Calculated properties

Formula & Space group & Method & Result \\
\hline
trigonal AlSiCN & P3m1 & evGW0 & computed bandgap 5.04 eV \\
trigonal BiGeSbO6 & P312 & vdW-DF-cx & density ρ 7.18 g/cc; E_hull (compound itself excluded from the hull) -4 meV per atom \\
TmFe6Al6 & Immm & r2SCAN meta-GGA & shear modulus 89 GPa; modulus of elasticity 214 GPa \\
monoclinic Ga2SrP2 & P2/m & r2SCAN meta-GGA & shear modulus 47 GPa; modulus of elasticity 114 GPa \\
orthorhombic Ni3Co2Fe & Cmmm & r2SCAN meta-GGA & incompressibility 214 GPa \\
hexagonal Sn5GaMn6Hf & P-6m2 & r2SCAN meta-GGA & volume 18.0 Å^3/atom \\
monoclinic Cs2WO6Te & P21/m & HSE06 hybrid DFT & formation enthalpy -1.75 eV per atom \\
rhombohedral Cr3Ga2O12 & R-3 & r2SCAN meta-GGA & incompressibility 33 GPa \\